Simulation summary

Cr₂KCs₃Br₉ (P3̄m1) / r2SCAN+U+rVV10 / dNN(Cr–Br) 2.52 Å / dNN(K–Br) 3.03 Å / dNN(Cs–Br) 3.77 Å
Tl2CeCl6 (P21/c) / r2SCAN+rVV10 / Tl-site Vzz -3.25 ×10²¹ V/m² / η of the EFG at Tl 0.84 / Ce-site Vzz -1.54 ×10²¹ V/m² / η of the EFG at Ce 0.73
Tl₂K₆Sb₃ (C2/c) / r2SCAN+rVV10 / effective mass mn* for electrons 7° away from the a axis 1.0 m_0 / electron effective mass me* at 7° from the (001) normal 1.7 m_0 / electron effective mass along [010] 5.4 m_0
TiFrTe₂ (C2/c) / r2SCAN+rVV10 / effective DOS Nv (T = 300 K) 4.9e+20 per cm³ / ΔE to next VB (same spin) 0.00 eV / energy distance to the opposite-spin VBM 0.64 eV